Calculated properties

Calculations on interstitial Cl in Al4Sb3As (P-43m) (an ordered alloy) with DD-RSH-CAM (remark: a lower state may be missing; spin-orbit coupling matters here, and is left out; this method missed its lab check) yield a charge-state transition level (1+/1-) referenced to the VBM of 0.54 eV and a charge-state transition level (1+/1-) under the CBM of 0.93 eV.
Calculations on S on O's site next to Sn on Si's site in α-quartz SiO2 (P3221) (net spin 0 μB at charge +2 and 1 μB at charge +1, in a metastable form at charge +1) with DD-r²SCAN (remark: it has rearranged away from the named sites; one charge is never the lowest (negative U)) yield a charge-state transition level (2+/1+) referenced to the VBM of 3.70 eV and a charge-state transition level (2+/1+) under the CBM of 6.88 eV.